Simulation summary

- bare InP(110) surface with no adsorbates, band of the antisymmetric deformation of CH3 bonded to N (3 modes per cell) at the reacting site after the step SiMe3(NMe2) → SiMe3* + NMe2*, 1.5 nm² cell: GGA-PBEsol (remark: not checked against measurements; the product may have lower forms; rough, from few k-points) IR intensity per cell summed over both in-plane directions 44 km/mol
- Ni₃Si in Pm3̄m, L12 structure, in shear on (111) along [11-2], other stresses relaxed: r²SCAN (remark: not checked against measurements; approximate; only a few wavevectors were tested) soft-phonon-limited theoretical strength (true stress) 4.98 GPa, engineering shear strain γ at first instability 5.7 %
- 4H-SiC, complex of substitutional Ga on the Si site and a native C interstitial, 4H polytype, charge 0, spin 1/2, on the quasi-cubic site of Si, about Cs symmetry, nucleus: C with 1 C at 1.28 Å, 2 Si at 1.80 to 1.97 Å and 1 Ga at 2.20 Å, part of the defect and with the most spin, mean of 2 alike: HSE ¹³C hyperfine tensor eigenvalue with the smallest absolute value 60.8 MHz, A(¹³C) principal value (second largest in magnitude) 61.7 MHz, ¹³C hyperfine tensor eigenvalue with the largest absolute value 148 MHz, core spin-polarisation contribution to the ¹³C Fermi contact term -29.2 MHz
- alpha-Al₂O₃ in R3̄c, Fe at an interstitial site, net spin 1 μB at charge -1 and 2 μB at charge -2: HISS (remark: one charge is never the lowest (negative U); the spin is unsure; a lower electronic state was found; the carrier changes its orbital on the way; one vibration describes it poorly; from an extrapolated curve; such barriers missed their lab check, and real ones can be far lower) Marcus electron-capture barrier, q = -1 0.06 eV